First-principles data

crystal  space group  case  theory  remark  result
gaseous CrO2Br⁻  -  triplet, anion of: bromodioxochromium  ωB97X-D3(BJ)  -  harmonic frequency ω_1 (of 6 modes, lowest first) 146 cm^-1; harmonic frequency ω_2 (of 6 modes, lowest first) 173 cm^-1; harmonic frequency ω_3 (of 6 modes, lowest first) 218 cm^-1; harmonic frequency ω_4 (of 6 modes, lowest first) 365 cm^-1; harmonic frequency ω_5 (of 6 modes, lowest first) 1009 cm^-1; harmonic frequency ω_6 (of 6 modes, lowest first) 1011 cm^-1
titanium disilicide (TiSi2)  Fddd, no. 70  randomly located silicon vacancy defects (V_Si), concentration 9% on the silicon sublattice, 6.2 per 100 sites overall  DFT (PBEsol)  -  crystallographic density Dx 4.00 g/cm³; ΔV/V0 vs. the defect-free crystal with equal site count (uncertainty ≥ 0.5 percentage points) -0.8 %
rutile TiO2 with 1 Al for Ti and 1 interstitial H in 8 formula units  -  lowest arrangement found, (110) film at -2% biaxial strain, space group P1, the ideal rutile cell's axes a ≤ b  DFT (PBEsol)  the same calculation in PBEsol on the r2SCAN+rVV10 structure missed its lab check  electronic dielectric constant along a 6.23; ion-clamped dielectric constant along b 6.31; ε∞ (E ∥ c) 7.25
α-quartz silicon dioxide  P3221, no. 154  Ga_{Si}–C_{Si} complex, charge -1, C1 symmetry, local vibrational mode: the 4th highest of 5, in a phonon gap  r2SCAN meta-GGA  its lab check passed, but had no case like this  harmonic wavenumber ν̃ 927 cm^-1; harmonic wavenumber ν̃ with the defect's carbon-12 atom replaced by carbon-13 921 cm^-1